Computed values

Formula	Space group	Method	V/N [A^3/atom]
Nb2CoAl3	R-3m	r2SCAN	14.7